MgTi₄O₈ (space group R3̄m) (+1% isotropic strain within the (0001) plane) was studied in PBEsol, where its electronic DOS in a window of about ±0.4 eV centered on the Fermi energy equals 0.330 states/eV per atom, its strain energy equals 2.170 meV per atom and its average in-plane stress (σ_xx + σ_yy)/2 (tensile > 0) equals 3.225 GPa.